DFT results

[HSE06] PdGaAl in I4mm (remark: doubtful: it includes the strain energy of another functional's geometry): ΔHf = -0.63 eV/atom
[BEEF-vdW] L10 VPt: ΔHf = -0.50 eV/atom
[GAM] CoPt3Ni2 in No. 65 (remark: doubtful: it includes the strain energy of another functional's geometry): ΔHf = -0.07 eV/atom
[PBEsol] BaZnAl2 in R-3m: ΔHf = -0.16 eV/atom
[PBEsol] L12 Ni3Ge in No. 221: ΔHf = -0.34 eV/atom; vs measured: formation enthalpy -117 kJ/mol
[r²SCAN+D3(BJ)] ordered Hf0.25Zr0.25Ti0.5S2 in No. 10: ΔHf = -1.71 eV/atom
[PBEsol] Co5Cu2 in P3m1: ΔHf = 0.06 eV/atom
[PET-OMat-S (machine-learned potential)] lithium aluminum diselenide in No. 122: ΔHf = -1.10 eV/atom
[r²SCAN] Lu3InS2O4 in No. 1: ΔHf = -2.76 eV/atom
[LDA] ordered HfPtSe1.5Te2.5 in No. 8 (remark: doubtful: it includes the strain energy of another functional's geometry): ΔHf = -0.64 eV/atom
[PBEsol] Ca2NiCu in No. 160: ΔHf = -0.09 eV/atom
[SevenNet-l3i5 (machine-learned potential)] RhPt4 in I4/m: ΔHf = -0.02 eV/atom
[LDA] MgGa2Se2Te2 in C2: ΔHf = -0.58 eV/atom
[r²SCAN] magnesium gallium selenide in No. 111: ΔHf = -0.92 eV/atom
[r²SCAN+rVV10] Ti3Ta3Ge4 in No. 38 (remark: doubtful: it includes the strain energy of another functional's geometry): ΔHf = -0.60 eV/atom
[r²SCAN+D3(BJ)] La2PbI2 in No. 164, two-dimensional crystal, number of layers: 1: ΔHf = -1.49 eV/atom